formula, symmetry, case, method, result, lab value
orthorhombic PdSn, #62, -, "phonons alone in r2SCAN, at 300 K", electron mean free path λ at room temperature (r2SCAN) 14.8 nm, -
triclinic Pt9AuAs2Se6, #1, (101) surface, PBEsol, specific surface energy 1.1 J/m², -
Ca4HfN4, P-1, -, HSE06, theoretical direct band gap 2.28 eV, -
monoclinic ordered In2Te3.5Se1.5, #6, -, r2SCAN+rVV10, magnetic moment 0.0 μB per atom, -
Cs2Ba4Zn5Sn29, R3, -, r2SCAN+rVV10, atomic volume 32 Å3/atom, -
tetragonal CsZr4O4(AsO4)3, #111, -, r2SCAN, magnetic moment 0.0 μB per atom, -
orthorhombic AlSiCN, #31, -, evGW0, theoretical bandgap 4.6 eV, -
27R-silicon carbide, -, -, HSE06, theoretical direct band gap 4.20 eV, "SiC (3C, F-43m): smallest direct gap = 6.0 eV (298 K)"